First-principles data

Formula & Symmetry & System & Theory & Remark & Result & measured \\
\hline
tetragonal Co₇Ir & No. 123 & - & vdW-DF-C09 & - & theoretical VBM–CBM gap 0.00 eV & - \\
trigonal Cd₆STe₅ & No. 156 & - & r2SCAN meta-GGA & - & crystal density 5.545 g cm⁻³; average nearest-neighbor distance 2.763 angstrom; cell length a 4.559 angstrom; c-axis lattice parameter 22.37 angstrom; mean bond length between the Cd site and its 4 nearest neighbours 2.796 angstrom & - \\
LaBi & P4/mmm & at 3 GPa & r2SCAN meta-GGA & - & cell volume per atom 30.8 A^3/atom & - \\
Ba2Ag2ZnO2S2 & I4/mmm & - & DFT (PBEsol) & - & effective mass of electrons 0.16 m₀ & - \\
trigonal CoH₆RbZn & No. 149 & - & r2SCAN meta-GGA & - & cell volume per atom 11.3 A^3/atom & - \\
ZrMo3S8 & Imm2 & - & DFT-LDA & doubtful: it includes the strain energy of another functional's geometry & formation energy per atom -1.29 eV per atom & - \\
CsHS & P21/m & - & r2SCAN meta-GGA & - & formation energy per atom -0.94 eV per atom & CsHS (Pm-3m): formation enthalpy -263 kJ/mol (298 K) \\
monoclinic C₃H₅AuFN & No. 11 & - & DFT-LDA & - & theoretical VBM–CBM gap 3.37 eV & - \\